[r2SCAN+rVV10] monoclinic (P21/c) Hf0.5Zr0.5O2 with Ga on 6.25% of the cation sites and Ta on 6.25% of the cation sites, stress-free, one quasi-random Hf14Zr14Ga2Ta2O64 cell: orientationally averaged static dielectric constant, clamped cell = 19.2, lowest principal static κ at fixed strain = 15.8, intermediate principal static dielectric constant at constant strain = 20.1, largest principal static dielectric constant at fixed strain = 21.6
[DFT (PBEsol)] KNbO3 perovskite, (001) film at -2% biaxial strain, space group P4mm, pseudocubic axes a ≤ b, single domain at 0 K and fixed strain (remark: the same calculation in r2SCAN+rVV10 missed its lab check; the cell is polar, so this may be a frozen ferroelectric's response): mean static dielectric constant ε0 = 214, static out-of-plane permittivity = 15.1, εs along a = 310, static permittivity in the b direction = 318, static relative permittivity along the c axis = 15.1
[r2SCAN+rVV10] monoclinic (P21/c) Hf0.5Zr0.5O2 with Sc on 12.5% of the cation sites and compensating vacancies on 3.12% of the O sites, clamped to the polar phase's (001) plane at 0% biaxial strain, in its own lowest orientation, one quasi-random Hf14Zr14Sc4O62 cell (remark: not checked against measurements): orientationally averaged static dielectric constant, clamped cell = 17.7, out-of-plane static dielectric constant (constant strain, long axis parallel to the film normal, twofold axis perpendicular to it) = 15.6, orientationally averaged ε∞ = 4.65, lowest principal static κ at fixed strain = 15.2, intermediate principal static dielectric constant at constant strain = 18.8, largest principal static dielectric constant at fixed strain = 19.0
[DFT (PBEsol)] Al- and Ta-codoped o-Hf0.5Zr0.5O2 (Pca2₁), Al at 3.12% and Ta at 3.12% of the cation sublattice, stress-free, one quasi-random Hf15Zr15AlTaO64 cell: orientationally averaged static dielectric constant, clamped cell = 24.6, static dielectric constant for E ∥ a (long axis), clamped cell = 21.2, ε22^S (static) = 27.1, polar-axis (c) static dielectric constant, strain-clamped = 25.5
[DFT (r2SCAN)] vacancy-compensated Ca-doped Hf0.5Zr0.5O2 (monoclinic, P21/c) with 6.25% Ca on cation sites and 3.12% vacancies on O sites, stress-free, one quasi-random Hf15Zr15Ca2O62 cell: orientationally averaged static dielectric constant, clamped cell = 18.5, lowest principal static κ at fixed strain = 15.6, intermediate principal static dielectric constant at constant strain = 19.4, largest principal static dielectric constant at fixed strain = 20.4
[DFT (PBEsol)] Hf0.5Zr0.5O2:Sr (Pca2₁, 3.12% cation-site substitution, 1.56% of O sites vacant for charge balance), (111) film at 0% biaxial strain, one quasi-random Zr16Hf15SrO63 cell (remark: not checked against measurements): orientationally averaged static dielectric constant, clamped cell = 24.5, through-thickness static dielectric constant at fixed strain = 24.8, orientationally averaged ε∞ = 5.27, static dielectric constant for E ∥ a (long axis), clamped cell = 21.5, ε22^S (static) = 26.2, polar-axis (c) static dielectric constant, strain-clamped = 25.7
[DFT (r2SCAN)] HfO2:Tm (Pca2₁, 12.5% cation-site substitution, 3.12% of O sites vacant for charge balance), stress-free, one quasi-random Hf28Tm4O62 cell: orientationally averaged static dielectric constant, clamped cell = 22.1, static dielectric constant for E ∥ a (long axis), clamped cell = 19.2, ε22^S (static) = 22.6, polar-axis (c) static dielectric constant, strain-clamped = 24.4
[DFT (PBEsol)] anatase-phase TiO2 with 1 Nd substituted for Ti and 1 H inserted interstitially in a cell of 8 formula units, lowest arrangement found, stress-free, space group P1, the ideal anatase cell's axes a ≤ b, single domain at 0 K and fixed strain (remark: the same calculation in r2SCAN+rVV10 missed its lab check; the cell is polar, so this may be a frozen ferroelectric's response): mean static dielectric constant ε0 = 42.2, εs along a = 36.6, static permittivity in the b direction = 63.3, static relative permittivity along the c axis = 26.6